With r2SCAN+U, we obtain for Na2WMoO6 (sodium tungsten molybdenum oxide) (P2_1/c, monoclinic) an average electron effective mass of 0.59 m_0.
Calculations on Ca3Mn2O6 (calcium manganese oxide) (I4/mmm, tetragonal) with r2SCAN+U yield an average electron effective mass of 1.10 m_0.
With r2SCAN+rVV10, we obtain for Rb3LiPa2Te6 (rubidium lithium protactinium telluride) (C2/m, monoclinic) an average electron effective mass of 20.00 m_0.
With r²SCAN, we obtain for TlAg2AuF8 (thallium silver gold fluoride) (P-1, triclinic) an average electron effective mass of 0.63 m_0.
With r²SCAN, we obtain for Bi6MgO4(AsO4)4 (P-1) an average electron effective mass of 1.20 m_0.
Calculations on LaTiO2N (lanthanum titanium oxynitride) (P2_1, monoclinic) with r²SCAN yield an average electron effective mass of 0.99 m_0.
Calculations on MgZn3O4 (Cm) with r²SCAN yield an average electron effective mass of 0.26 m_0.
With r2SCAN+U, we obtain for BaMnMoO6 (barium manganese molybdenum oxide) (P312, trigonal) an average electron effective mass of 3.80 m_0.
Calculations on RbLi2PuI6 (R3) with r2SCAN+rVV10 yield an average electron effective mass of 49.00 m_0.
With r2SCAN+U, we obtain for NiUO4 (nickel uranium oxide) (Imma, orthorhombic) an average electron effective mass of 9.50 m_0.
Calculations on Cs6AuI2Br3 (C2/m, monoclinic) with r2SCAN+rVV10 yield an average electron effective mass of 0.81 m_0.
With r2SCAN+rVV10, we obtain for Rb2CuICl3 (Aea2, orthorhombic) an average electron effective mass of 4.70 m_0.